Calculated properties

InGaZnO4 with an amorphous structure, H atom (of a hydroxyl; nearest O at 0.974 and 2.32 Å; its O has Ga at 1.88 Å (which has 4 O), Zn at 2.09 Å (5 O), Zn at 2.25 Å (5 O)) at interstitial H (charge +1; as a hydroxyl; nearest metals Ga at 2.4 Å, Zn at 2.5 Å, Zn at 2.7 Å, Zn at 2.8 Å and Ga at 3.0 Å) by LAK on r²SCAN geometries (remark: such values missed their lab check, which had only other elements; a learned potential made the glass) -> quadrupole coupling C_Q of ²H 0.272 MHz, field-gradient asymmetry η 0.05